First-principles data

At the transition-state theory on PBE0-D3(BJ) level, the gas-phase reaction Zr(MeCp)2Me(OMe) + NH3 → Zr(MeCp)Me(NH2)(OMe) + MeCpH (remark: not checked against measurements; the barrier from the reactants' complex may be much higher) shows a log10 of the rate per molecule in s⁻¹ under 100 Pa of the co-reactant (200 °C) of -11.9, a log10 of the rate per molecule in s⁻¹ under 100 Pa of the co-reactant (300 °C) of -9.4 and a log10 of the rate per molecule in s⁻¹ under 100 Pa of the co-reactant (400 °C) of -7.6.